DFT results

Cs3MnH5 (I4/mcm); r2SCAN; valence-band hole effective mass within the ab plane 0.94 m0; hole effective mass along the c axis 0.81 m0
Zr<sub>4</sub>CON<sub>2</sub> (P2/m); r2SCAN; 11 component of the elastic stiffness tensor in Voigt notation 424 GPa; 12 component of the elastic stiffness tensor in Voigt notation 138 GPa; 13 component of the elastic stiffness tensor in Voigt notation 154 GPa; 22 component of the elastic stiffness tensor in Voigt notation 424 GPa; 23 component of the elastic stiffness tensor in Voigt notation 153 GPa; 33 component of the elastic stiffness tensor in Voigt notation 389 GPa
Y2CuP2O (C2/m); r2SCAN; non-SOC r2SCAN band gap 0.09 eV
NbPtGa (P-6m2); r2SCAN; Ga 4p PDOS per atom integrated over occupied states 2.4; Ga 4p-band center vs. E<sub>F</sub> (occupied states) -3.82 eV
Na<sub>4</sub>Ac<sub>3</sub>SbS<sub>8</sub> (R-3m); r2SCAN+rVV10; average volume per atom 25.8 Å³ per atom
Sc2Rh3Al9 (C2/c); r2SCAN; Sc 3d PDOS per atom integrated over occupied states 2.0; Sc 3d-band center vs. E<sub>F</sub> (occupied states) -1.76 eV; Rh 4d PDOS per atom integrated over occupied states 8.5; Rh 4d-band center vs. E<sub>F</sub> (occupied states) -3.15 eV; Al 3p PDOS per atom integrated over occupied states 2.2; Al 3p-band center vs. E<sub>F</sub> (occupied states) -3.52 eV
ordered Ba<sub>0.5</sub>Sr<sub>1.5</sub>Ge (Pmc2<sub>1</sub>); r2SCAN; splitting of the top two valence bands 0.15 eV
Rb<sub>3</sub>CePu<sub>2</sub>O<sub>9</sub> (Cm); r2SCAN+U; distance between the nearest plutonium and oxygen atoms 1.93 angstrom; distance between the nearest cerium and oxygen atoms 2.11 angstrom; distance between the nearest rubidium and oxygen atoms 3.00 angstrom